DFT results

- Ti₂AlN (P6₃/mmc), one excess In atom, on an Al site, having kicked out the Al atom: r²SCAN magnetic moment of In 0 μB, relaxation volume 17.2 Å³, shortest In-Ti distance 2.84 Å, shortest In-Al distance 3.00 Å
- SiH₃SiHSiH₃ adsorbed on the PF₃-precovered Si-terminated NiSi₂(111) surface (1.7 PF₃/nm²), A = 1.15 nm²: rev-vdW-DF2 (remark: an adsorbed state may be short-lived) net Bader charge on the adsorbate 0.01 e, work function change on adsorption 0.09 eV, highest harmonic wavenumber of the adsorbate 2141 cm-1
- cubic Y₂O₃ (Ia3̄), Oᵢ center, spin magnetic moments of 1 and 0 μB in charge states +1 and 0, respectively: DD-r2SCAN (remark: such values missed their lab check) vertical emission energy if radiative (electron capture at charge +1) 3.69 eV
- non-crystalline In–Ga–Zn oxide with [In]:[Ga]:[Zn] = 3:2:1, O atom (neighbours Ga at 1.89 Å (which has 4 O), In at 2.06 Å (5 O), In at 2.16 Å (6 O)), no defects, quench #8, broadening = 1 eV, energy calibrated to expt. ZnO peak: r2SCAN with a full core hole (remark: not checked against measurements; a learned potential made the glass) peak cross-section of the O K-edge absorption (1st of 3 peaks) 0.89 Mb, peak cross-section of the O K-edge absorption (2nd of 3 peaks) 0.93 Mb, peak cross-section of the O K-edge absorption (3rd of 3 peaks) 0.80 Mb